{"compound": "the reaction Al(CH3)Cl* → AlCl* + CH3* on Mo(110)", "method": "RPBE//rev-vdW-DF2", "remark": "this method puts whole depositions too far uphill; a pose with a barely broken bond is lower", "reaction energy (each species adsorbed separately) [eV]": -0.60}
{"compound": "reaction Ru(cymene)(chd)* + O* → Ru(cyclo[CH2CHCHCHCHCH])(cymene)* + OH* on Ru(10-11)", "system": "chd: 1,3-cyclohexadiene, cymene: p-cymene", "method": "r2SCAN+rVV10//rev-vdW-DF2", "remark": "this method puts whole depositions too far uphill", "reaction energy (each species adsorbed separately) [eV]": -3.26}
{"compound": "loss of one F atom from adsorbed SiClF to the surface, forming SiCl* and F*, on Si-terminated TiSi2 (C54) (111)", "method": "optB88-vdW//rev-vdW-DF2", "remark": "not checked against measurements", "reaction energy (each species adsorbed separately) [eV]": 0.37}
{"compound": "elementary step NH2(ads) + O(ads) → NH(ads) + OH(ads) on tetragonal WSi2(112) with Si termination", "method": "rev-vdW-DF2", "remark": "not checked against measurements; the surface itself rearranges", "reaction energy (each species adsorbed separately) [eV]": 0.04}
{"compound": "dissociation of adsorbed CH3CH2CH into adsorbed CH3CH2C and H on Ni/Si-terminated NiSi(010) (b < a < c setting)", "method": "r2SCAN+rVV10//rev-vdW-DF2", "remark": "not checked against measurements", "reaction energy (each species adsorbed separately) [eV]": 0.16}
{"compound": "reaction Rh(cyclo[CCH2CH2CHCHCH2CH2CH])(acac)* → Rh(acac)* + cyclo[CCH2CH2CHCHCH2CH2CH]* on Rh(211)", "system": "acac: acetylacetonate", "method": "optB88-vdW//rev-vdW-DF2", "remark": "this method puts whole depositions too far uphill", "reaction energy (each species adsorbed separately) [eV]": -0.36}
{"compound": "dissociation of SiCl2OCH(CH2N(CH3)2)(CH3)* into SiClOCH(CH2N(CH3)2)(CH3)* and Cl* on Si-terminated NiSi2(111)", "method": "r2SCAN+rVV10//rev-vdW-DF2", "remark": "not checked against measurements", "reaction energy (each species adsorbed separately) [eV]": 0.27}
{"compound": "F-terminated α-cristobalite SiO2(101) (4.9 F nm⁻²)", "system": "etch step (*O)SiF3 + HF(g) + HF(g) → *OH + HF(g) + SiF4(g) (HF breaking the last Si-O back bond, with a second HF as the proton's relay; once the site has reacted with 2 HF), 1.63 nm² slab model", "method": "RPBE//r2SCAN+rVV10", "remark": "not checked against measurements", "reaction energy (from the separated reactants to the separated products) [eV]": -0.47, "reaction energy (from the separated reactants to the separated products, at the best site found) [eV]": -0.54, "reaction energy (from the separated reactants to the adsorbed products, before desorption) [eV]": -0.25, "desorption energy of both gaseous products [eV]": -0.22}
{"compound": "pristine W(110)", "system": "reaction [C6H5N]H* + Ta(NMe2)5 → [C6H5N]Ta(NMe2)4* + HNMe2 (Ta(NMe2)5 = pentakis(dimethylamido)tantalum) at a full inhibitor layer of aniline (bound by aniline → C6H6N* + ½ H2; 2.0 per nm²), slab cell with a surface area of 1.48 nm²", "method": "r2SCAN+rVV10", "remark": "not checked against measurements", "reaction energy (from the separated reactants to the adsorbed products) [eV]": -0.79, "reaction energy (from the separated reactants to the separated products) [eV]": -0.69}
{"compound": "pristine Cu(111)", "system": "reaction [C5H7O2]* + HfCp2Cl2 → Cl* + [C5H7O2]Hf(C5H5)2Cl* (HfCp2Cl2 = dichlorobis(cyclopentadienyl)hafnium) at a full inhibitor layer of acetylacetone (enol) (bound by Hacac → C5H7O2* + ½ H2; 2.7 per nm²), slab cell with a surface area of 1.48 nm²", "method": "r2SCAN+rVV10", "remark": "not checked against measurements; a product has no bond to the surface, and might desorb", "reaction energy (from the separated reactants to the adsorbed products) [eV]": -1.41}
{"compound": "amorphous HfO2 with 6.7 OH per nm²", "system": "reaction MoO2Cl2 → MoO2Cl* + Cl* at a full inhibitor layer of 3-hexyne (bound by hexyne + H* → C6H11*; 2.5 per nm²), 1.19 nm² cell", "method": "optB88-vdW//r2SCAN+rVV10", "remark": "not checked against measurements; one patch of a glass that a learned potential made", "reaction energy (from the separated reactants to the adsorbed products) [eV]": -0.69}
{"compound": "fluorinated wurtzite ZnO(10-10), with 11.9 F per nm²", "system": "ligand transfer F* + Zn(CH3)2 → CH3* + ZnF(CH3), which hands CH3 to a top Zn atom (originally bonded to 4 F and 1 O), 1.34 nm² cell", "method": "ωB97M-V//r2SCAN+rVV10", "remark": "not checked against measurements; the surface is metastable, as it has a lower form", "reaction energy (from the separated reactants to the separated products, in the surface's lowest form found) [eV]": 0.34}
{"compound": "SiCl(CH3)3* dissociation into SiCl(CH3)2* and CH3* on Ir(111)", "method": "rev-vdW-DF2", "remark": "not checked against measurements", "reaction energy (each species adsorbed separately) [eV]": -1.06}
{"compound": "the reaction CH3NH2* → CH3* + NH2* on Si-terminated tetragonal MoSi2(112)", "method": "r2SCAN+rVV10//rev-vdW-DF2", "remark": "not checked against measurements", "reaction energy (each species adsorbed separately) [eV]": -1.30}
{"compound": "CH2N* → CH2* + N* on the Si-terminated TaSi2(10-12) surface", "method": "r2SCAN+rVV10//rev-vdW-DF2", "remark": "not checked against measurements; the surface itself rearranges", "reaction energy (each species adsorbed separately) [eV]": -0.58}
{"compound": "Ir(PF3)4* → Ir(PF3)3* + PF3* over the Si-terminated (011) facet of IrSi (b < a < c)", "method": "RPBE//rev-vdW-DF2", "remark": "this method puts whole depositions too far uphill", "reaction energy (each species adsorbed separately) [eV]": -2.29}